crystal, system, theory, remark, thermochemical onset at 0 K [eV]
gas-phase dissociative electron attachment e⁻ + ZrF2(NMe2) → ZrF2 + NMe2⁻, -, B2GP-PLYP-D3(BJ)//ωB97X-D3(BJ), not checked against measurements; a ground state's spin is unsure, 3.79
the gas-phase dissociative ionization e⁻ + Si2HCl5 → SiHCl2SiCl2⁺ + Cl + 2 e⁻, parent molecule: pentachlorodisilane, r2SCAN-D4//ωB97X-D3(BJ), not checked against measurements, 12.05
dissociative attachment process e + HNO → H + NO⁻ in the gas phase, -, r2SCAN-D4//ωB97X-D3(BJ), not checked against measurements, 1.59
dipolar dissociation (DD) channel e⁻ + AsH(OH) → [OH]⁻ + [AsH]⁺ + e⁻ (gas phase), -, PBE0-D3(BJ)//ωB97X-D3(BJ), not checked against measurements, 11.27
gas-phase electron-impact dissociative ionization ZnFI + e⁻ → F⁺ + ZnI + 2e⁻, -, B2GP-PLYP-D3(BJ)//ωB97X-D3(BJ), not checked against measurements, 22.42
gas-phase ion-pair formation e⁻ + AlCl(NEtMe) → Al(NEtMe)⁺ + Cl⁻ + e⁻, -, ωB97M-V//ωB97X-D3(BJ), "not checked against measurements; unsure, as CCSD(T) disagrees", 7.22
gas-phase dissociative ionization e⁻ + TiMeF3 → TiF3 + CH3⁺ + 2 e⁻, -, PBE0-D3(BJ)//ωB97X-D3(BJ), not checked against measurements, 12.39
dipolar dissociation (DD) channel e⁻ + Hf(SH)2 → [SH]⁻ + [Hf(SH)]⁺ + e⁻ (gas phase), -, CCSD(T)//ωB97X-D3(BJ), not checked against measurements, 8.61
gas-phase dissociative electron attachment e⁻ + InH(OtBu) → InH⁻ + OtBu, -, B2GP-PLYP-D3(BJ)//ωB97X-D3(BJ), not checked against measurements, 1.76
the gas-phase dissociative ionization e⁻ + BH2Me → BHMe + H⁺ + 2 e⁻, -, r2SCAN-D4//ωB97X-D3(BJ), not checked against measurements, 17.83
gas-phase dissociative electron attachment e⁻ + SiH3(SiMe3) → SiH2(SiMe3)⁻ + H, -, ωB97M-V//ωB97X-D3(BJ), not checked against measurements, 2.14
gas-phase DEA channel C(OH)2 + e⁻ → C(OH) + OH⁻, -, CCSD(T)//ωB97X-D3(BJ), not checked against measurements, 2.86
gas-phase electron-impact dissociative ionization VO2Br + e⁻ → O⁺ + VOBr + 2e⁻, -, B2GP-PLYP-D3(BJ)//ωB97X-D3(BJ), not checked against measurements, 19.79
gas-phase dissociative ionization e⁻ + MoCpBr → MoBr⁺ + Cp + 2 e⁻, -, B2GP-PLYP-D3(BJ)//ωB97X-D3(BJ), not checked against measurements, 12.06
gas-phase dissociative electron attachment e⁻ + Hacnac → CH3C(O)CHC(CH3)NH + CH3⁻, parent molecule: 4-methylamino-3-penten-2-one, r2SCAN-D4//ωB97X-D3(BJ), not checked against measurements, 3.27
gas-phase electron-impact dissociative ionization SeF5 + e⁻ → F⁺ + SeF4 + 2e⁻, -, PBE0-D3(BJ)//ωB97X-D3(BJ), not checked against measurements, 18.73
gas-phase dissociative ionization e⁻ + Ga(C5Me5)Me2 → GaMe2⁺ + C5Me5 + 2 e⁻, -, r2SCAN-D4//ωB97X-D3(BJ), not checked against measurements, 8.51
the gas-phase dissociative ionization e⁻ + GaMe(NEt2) → GaMe + NEt2⁺ (rearranged) + 2 e⁻, -, B2GP-PLYP-D3(BJ)//ωB97X-D3(BJ), not checked against measurements, 6.68
dissociative attachment process e + RhI(CO)3 → I + Rh(CO)3⁻ in the gas phase, -, CCSD(T)//ωB97X-D3(BJ), not checked against measurements, 0.37
dissociative electron capture by gaseous WO(NH2)2 to give W(NH2)2 + O⁻, -, CCSD(T)//ωB97X-D3(BJ), not checked against measurements; some of this molecule's thresholds have a large triples correction; a ground state's spin is unsure, 6.70
gas-phase dissociative electron attachment e⁻ + AlMe(SMe) → AlMe + SMe⁻, -, CCSD(T)//ωB97X-D3(BJ), not checked against measurements, 0.48
the gas-phase dissociative electron attachment e⁻ + SnHBr2 → SnHBr⁻ + Br, -, PBE0-D3(BJ)//ωB97X-D3(BJ), not checked against measurements, 0.53
O⁻ + AsO⁺ ion-pair channel of gas-phase AsO2 under electron impact, -, r2SCAN-D4//ωB97X-D3(BJ), not checked against measurements, 10.94
gas-phase dissociative ionization e⁻ + GeCl2(NHMe2) → GeCl2⁺ + HNMe2 + 2 e⁻, -, r2SCAN-D4//ωB97X-D3(BJ), not checked against measurements, 11.18
the gas-phase ion-pair formation e⁻ + Si(allyl)H3 → Si(allyl)H2⁺ + H⁻ + e⁻, -, B2GP-PLYP-D3(BJ)//ωB97X-D3(BJ), not checked against measurements, 9.81
gas-phase dissociative electron attachment e⁻ + PtMe3(OH) → PtMe2(OH) + CH3⁻, -, ωB97M-V//ωB97X-D3(BJ), not checked against measurements, 2.02
dissociative attachment process e + MgBr2 → Br + MgBr⁻ in the gas phase, -, r2SCAN-D4//ωB97X-D3(BJ), not checked against measurements, 2.62
gas-phase dissociative ionization e⁻ + Htriaz → triaz⁺ + H + 2 e⁻, "parent molecule: 1,3-diisopropyltriazene, triaz: the neutral radical of the 1,3-diisopropyltriazenido ligand", ωB97M-V//ωB97X-D3(BJ), -, 10.50
gas-phase ion-pair formation e⁻ + AlEt → Al⁺ + C2H5⁻ + e⁻, -, PBE0-D3(BJ)//ωB97X-D3(BJ), not checked against measurements, 9.11
gas-phase dissociative ionization e⁻ + Pd(allyl)(NH2) → Pd(NH2) + allyl⁺ + 2 e⁻, -, B2GP-PLYP-D3(BJ)//ωB97X-D3(BJ), not checked against measurements, 11.06
dissociative attachment process e + C2F5CN → F + CF3CFCN⁻ in the gas phase, parent molecule: pentafluoropropionitrile, CCSD(T)//ωB97X-D3(BJ), not checked against measurements, 1.95
gas-phase dissociative ionization e⁻ + InH3(PMe3) → InH2(PMe3) + H⁺ + 2 e⁻, -, PBE0-D3(BJ)//ωB97X-D3(BJ), not checked against measurements, 16.63